When the reaction Ru(C6H6)(chd)* + O* → Ru(cyclo[CH2CHCHCHCHCH])(C6H6)* + OH* on Ru(0001) (chd: 1,3-cyclohexadiene) is calculated with RPBE//rev-vdW-DF2, the E_act vs. separately adsorbed reactants is 1.76 eV.

We ran RPBE//rev-vdW-DF2 on the reaction Mo(N(CH3)2)2* + O* → Mo(CH3NCH2)(N(CH3)2)* + OH* on Mo(111) and found that its E_act vs. separately adsorbed reactants is 0.85 eV.

We ran RPBE//rev-vdW-DF2 on the reaction (MeCp)* + O* → cyclo[C(CH2)CHCHCHCH]* + OH* on Rh(111) (remark: the barrier may be too low, as DFT didn't follow the whole path) and found that its E_act vs. separately adsorbed reactants is 1.16 eV.